Computed values

Calculations on monoclinic scandium orthoniobate in C2/m, #12 (temperature: 300) with Boltzmann equation in PET-OMAD, on a structure that the potential relaxed and DFT didn't yield a share of the lattice thermal conductivity that is tunnelling between modes at 300 K by the Boltzmann equation in a learned potential of 6 %, a share of the heat-carrying phonons' scattering that is by four-phonon collisions at 300 K by the Boltzmann equation in a learned potential of 6 % and a free path beyond which half of the heat is carried at 300 K by the Boltzmann equation in a learned potential of 30.3 nm. With Boltzmann equation in PET-MAD, on a structure that the potential relaxed and DFT didn't, we obtain for SrB2Se4 in Cccm (temperature: 300, grain: 50) a share of the lattice thermal conductivity that is tunnelling between modes at 300 K by the Boltzmann equation in a learned potential of 4 %, a share of the heat-carrying phonons' scattering that is by four-phonon collisions at 300 K by the Boltzmann equation in a learned potential of 6 %, a free path beyond which half of the heat is carried at 300 K by the Boltzmann equation in a learned potential of 20.7 nm and a mean lattice thermal conductivity in grains of 50 nm at 300 K by the Boltzmann equation in a learned potential of 2.64 W/(m K). With Boltzmann equation in PET-MAD, on a structure that the potential relaxed and DFT didn't, we obtain for half-Heusler TaRuSb (temperature: 300) a share of the lattice thermal conductivity that is tunnelling between modes at 300 K by the Boltzmann equation in a learned potential of 1 %, a share of the heat-carrying phonons' scattering that is by four-phonon collisions at 300 K by the Boltzmann equation in a learned potential of 3 % and a free path beyond which half of the heat is carried at 300 K by the Boltzmann equation in a learned potential of 36.6 nm. Calculations on orthorhombic La2NICl2 in Ima2, #46 (temperature: 300) with Boltzmann equation in PET-MAD, on a structure that the potential relaxed and DFT didn't yield a share of the lattice thermal conductivity that is tunnelling between modes at 300 K by the Boltzmann equation in a learned potential of 21 %, a share of the heat-carrying phonons' scattering that is by four-phonon collisions at 300 K by the Boltzmann equation in a learned potential of 13 % and a free path beyond which half of the heat is carried at 300 K by the Boltzmann equation in a learned potential of 2.6 nm. With Boltzmann equation in PET-MAD, on a structure that the potential relaxed and DFT didn't, we obtain for monoclinic Ba2SrBr4Cl2 in Pm, #6 (temperature: 300) a share of the lattice thermal conductivity that is tunnelling between modes at 300 K by the Boltzmann equation in a learned potential of 39 %, a share of the heat-carrying phonons' scattering that is by four-phonon collisions at 300 K by the Boltzmann equation in a learned potential of 17 % and a free path beyond which half of the heat is carried at 300 K by the Boltzmann equation in a learned potential of 3.9 nm. Calculations on monoclinic La4OsBr4 in C2/c, #15 (temperature: 300) with Boltzmann equation in PET-MAD, on a structure that the potential relaxed and DFT didn't yield a share of the lattice thermal conductivity that is tunnelling between modes at 300 K by the Boltzmann equation in a learned potential of 25 %, a share of the heat-carrying phonons' scattering that is by four-phonon collisions at 300 K by the Boltzmann equation in a learned potential of 5 % and a free path beyond which half of the heat is carried at 300 K by the Boltzmann equation in a learned potential of 12.4 nm. Calculations on tetragonal Li2Th3As2O4 in P4/nmm, #129 (temperature: 300) with Boltzmann equation in PET-MAD, on a structure that the potential relaxed and DFT didn't yield a share of the lattice thermal conductivity that is tunnelling between modes at 300 K by the Boltzmann equation in a learned potential of 6 %, a share of the heat-carrying phonons' scattering that is by four-phonon collisions at 300 K by the Boltzmann equation in a learned potential of 6 % and a free path beyond which half of the heat is carried at 300 K by the Boltzmann equation in a learned potential of 15.5 nm. Calculations on AgY3SiS7 in P63 (temperature: 300) with Boltzmann equation in PET-MAD, on a structure that the potential relaxed and DFT didn't yield a share of the lattice thermal conductivity that is tunnelling between modes at 300 K by the Boltzmann equation in a learned potential of 22 %, a share of the heat-carrying phonons' scattering that is by four-phonon collisions at 300 K by the Boltzmann equation in a learned potential of 6 %, a free path beyond which half of the heat is carried at 300 K by the Boltzmann equation in a learned potential of 13.9 nm, a lattice thermal conductivity along a at 300 K by the Boltzmann equation in a learned potential of 1.02 W/(m K), a lattice thermal conductivity along b at 300 K by the Boltzmann equation in a learned potential of 1.02 W/(m K) and a lattice thermal conductivity along c at 300 K by the Boltzmann equation in a learned potential of 1.90 W/(m K). Calculations on orthorhombic PdPt3S4 in Cmmm, #65 (temperature: 300) with Boltzmann equation in PET-MAD, on a structure that the potential relaxed and DFT didn't yield a share of the lattice thermal conductivity that is tunnelling between modes at 300 K by the Boltzmann equation in a learned potential of 0.0 %, a share of the heat-carrying phonons' scattering that is by four-phonon collisions at 300 K by the Boltzmann equation in a learned potential of 10 % and a free path beyond which half of the heat is carried at 300 K by the Boltzmann equation in a learned potential of 153.6 nm. With Boltzmann equation in PET-MAD, on a structure that the potential relaxed and DFT didn't, we obtain for rhombohedral CsNa2Ag3Sb2 in R-3m, #166 (temperature: 300) a share of the lattice thermal conductivity that is tunnelling between modes at 300 K by the Boltzmann equation in a learned potential of 18 %, a share of the heat-carrying phonons' scattering that is by four-phonon collisions at 300 K by the Boltzmann equation in a learned potential of 15 % and a free path beyond which half of the heat is carried at 300 K by the Boltzmann equation in a learned potential of 8.6 nm. With Boltzmann equation in PET-MAD, on a structure that the potential relaxed and DFT didn't, we obtain for hexagonal YTa3S6 in P-62m, #189 (temperature: 300) a share of the lattice thermal conductivity that is tunnelling between modes at 300 K by the Boltzmann equation in a learned potential of 1 %, a share of the heat-carrying phonons' scattering that is by four-phonon collisions at 300 K by the Boltzmann equation in a learned potential of 17 % and a free path beyond which half of the heat is carried at 300 K by the Boltzmann equation in a learned potential of 72.4 nm. With Boltzmann equation in PET-MAD, on a structure that the potential relaxed and DFT didn't, we obtain for rhombohedral KPt2S3 in R-3m, #166 (temperature: 300) a share of the lattice thermal conductivity that is tunnelling between modes at 300 K by the Boltzmann equation in a learned potential of 4 %, a share of the heat-carrying phonons' scattering that is by four-phonon collisions at 300 K by the Boltzmann equation in a learned potential of 7 % and a free path beyond which half of the heat is carried at 300 K by the Boltzmann equation in a learned potential of 35.3 nm.